| Crystal | Space group | Case | Theory | Remark | Result |
|---|---|---|---|---|---|
| rhombohedral CuAlF6 | R-3, rhombohedral | - | DFT (PBEsol) | doubtful | electron effective mass m* 5.41 m_e |
| tetragonal Ta3ZrW2 | P4/mmm, tetragonal | under uniaxial strain of +1% in the [001] direction | r2SCAN+SOC | - | V/N 18.1 Å³ per atom |
| trigonal Mg2LaAs2 | P-3m1, trigonal | - | OFR2 | - | near-Fermi-level density of states (DOS, window half-width ≈ 0.2 eV) 0.369 states/eV per atom |
| hexagonal Zn3Si | P6_3/mmc, hexagonal | - | r2SCAN+SOC | - | V/N 15.0 Å³ per atom |
| Na2ZnSnTe4 | I-4 | - | r2SCAN+rVV10 | - | hole effective mass (harmonic mean over directions) 0.441 m_e |
| Sc6As2PSe3 | C2/m | - | r2SCAN+SOC | - | heat of formation -1.79 eV atom⁻¹ |
| K4SSe | C2/m | - | rVV10 | - | V/N 30.0 Å³ per atom |
| trigonal HfZr2Se6 | P-31m, trigonal | - | BEEF-vdW | - | heat of formation -1.34 eV atom⁻¹ |
| tetragonal Ca2H2BrI | P4mm, tetragonal | - | PBEsol+D3(BJ) | doubtful: it relaxed to a cell whose proportions differ from the given one's by over 8%; without LO-TO splitting | ω_max(Γ) 1010 1/cm |
| monoclinic Sn2TeS2 | C2/m, monoclinic | - | rVV10 | - | near-Fermi-level density of states (DOS, window half-width ≈ 0.4 eV) 0.462 states/eV per atom; shear modulus (VRH average) 13.41 GPa; E_Hill 36.03 GPa; Γ-point frequency of the computational cell's topmost phonon branch 232.1 1/cm; polycrystalline Poisson's ratio ν (Hill average) 0.343; longitudinal sound speed in the polycrystalline material 3.278 km/s |
| orthorhombic Ca2PtO4 | Cmmm, orthorhombic | - | SevenNet-l3i5 (machine-learned potential) | - | V/N 14.8 Å³ per atom |
| tetragonal Sc4HfRu | P4/mmm, tetragonal | - | DFT-LDA | - | calculated VBM–CBM gap 0.00 eV |